Computed values

InGa2Al3P6 (Cm) by rev-vdW-DF2 (remark: doubtful: it includes the strain energy of another functional's geometry) -> enthalpy of mixing ΔH_mix from the R3m end members GaAlP2 and InAlP2 -1.651 meV/atom